First-principles data

Within finite-field PBEsol, those unreacted O-H bonds that were held in place (5 per cell) around the step O-H* + SiMe3(NMe2) → O-SiMe3* + HNMe2 on hydroxylated monoclinic HfO2(001), with 7.6 bridging OH per nm² (1.1 nm² cell) (remark: not checked against measurements; each bond is taken as a local mode) is found to have a total IR intensity of their stretching modes before the reaction step (electric field normal to the surface) of 33 km/mol.